{"formula": "CuCaBaTe₃", "sg": "Cmcm", "xc": "r2SCAN+rVV10", "ρλ along the worst axis [×10⁻¹⁶ Ω m²]": 101}
{"formula": "CoAsTe", "sg": "Pmn2₁", "xc": "r2SCAN", "ρλ along the worst axis [×10⁻¹⁶ Ω m²]": 90.8}
{"formula": "Gd2PtAl4Ge2", "sg": "I4/mmm", "xc": "r2SCAN", "ρλ along the worst axis [×10⁻¹⁶ Ω m²]": 104}
{"formula": "Zn₅AgRh₄", "sg": "P4/mmm", "xc": "r2SCAN", "ρλ along the worst axis [×10⁻¹⁶ Ω m²]": 21.1}
{"formula": "CuPtHf", "sg": "Cmcm", "xc": "r2SCAN", "ρλ along the worst axis [×10⁻¹⁶ Ω m²]": 30.4}
{"formula": "Zr₂HfSb₂", "sg": "P4/mbm", "xc": "r2SCAN", "ρλ along the worst axis [×10⁻¹⁶ Ω m²]": 33.0}
{"formula": "Cr₄Hf₂Si₅", "sg": "Ibam", "xc": "r2SCAN", "ρλ along the worst axis [×10⁻¹⁶ Ω m²]": 62.1}
{"formula": "Y4ZrAg5", "sg": "P4/mmm", "xc": "r2SCAN", "ρλ along the worst axis [×10⁻¹⁶ Ω m²]": 22.2, "charge-current spin polarization P_j [%]": -23}
{"formula": "GaPd₁₂La₃", "sg": "P4/mmm", "xc": "r2SCAN", "ρλ along the worst axis [×10⁻¹⁶ Ω m²]": 41.8}
{"formula": "Zn₆ZrMg₂", "sg": "P6/mmm", "xc": "r2SCAN", "ρλ along the worst axis [×10⁻¹⁶ Ω m²]": 13.9}
{"formula": "Cu₄Pd₈Y", "sg": "I4/mmm", "xc": "r2SCAN", "ρλ along the worst axis [×10⁻¹⁶ Ω m²]": 18.3}
{"formula": "RuV₃Zr₂", "sg": "R3̄m", "xc": "r2SCAN", "ρλ along the worst axis [×10⁻¹⁶ Ω m²]": 16.0, "charge-current spin polarization P_j [%]": 3}
{"formula": "Mg4Ag4Zn3", "sg": "I4/mmm", "xc": "r2SCAN", "ρλ along the worst axis [×10⁻¹⁶ Ω m²]": 15.0}
{"formula": "RhNi₂La₆", "sg": "P2₁/c", "xc": "r2SCAN", "ρλ along the worst axis [×10⁻¹⁶ Ω m²]": 36.7}
{"formula": "NiTlO₃", "sg": "Pnma", "xc": "r2SCAN+U", "ρλ along the worst axis [×10⁻¹⁶ Ω m²]": 42.4, "charge-current spin polarization P_j [%]": 100}
{"formula": "Sn₃GaRh₄La₂", "sg": "P4̄m2", "xc": "r2SCAN", "ρλ along the worst axis [×10⁻¹⁶ Ω m²]": 41.9}